DFT results

TASK gives Si substituting for N (site 1 of 3) in Ba5CrN5 (C2/m) (1 in 20) a calculated widest gap near the Fermi level of 0.396 eV and a calculated gap between filled and empty levels of 0.000 eV.
GGA-PBEsol predicts that Y2Pd2Al (P4/mbm) has an energy of formation of -0.82 eV/atom.
DFT-LDA gives the (11-20) surface of Sc2SiS (R-3m) (3.7 Å film) a calculated band gap of 0.17 eV.
GGA-PBEsol gives Sb substituting for Ge in Fe2AlGe (Fm-3m) (1 in 8) a substitution energy of 0.97 eV.